DFT results

rhombohedral Co₄Ga₃Zn(11-20) slab in R-3m, No. 166, 4.0-Å-thick slab | HSE06 (remark: doubtful: the cells may be in different spin or electronic states, so their differences needn't come from the stated change) | electronic DOS in a window of about ±0.2 eV centered on the Fermi energy: 0.256 states/eV per atom
tetragonal CaNbRh₂ in P4/mmm, No. 123 | HSE06 | electronic DOS in a window of about ±0.2 eV centered on the Fermi energy: 0.534 states/eV per atom | Fermi velocity averaged over the Fermi surface: 4.579 10⁵ m/s
Ta4Cr9 in R-3m, neutral C interstitial, 52-atom cell, Cr-rich | PBEsol | E_form: 0.3 eV
RhPt2Al4 in R-3m, (10-11) surface, 10.8 Å film | HSE06 | WF: 4.0 eV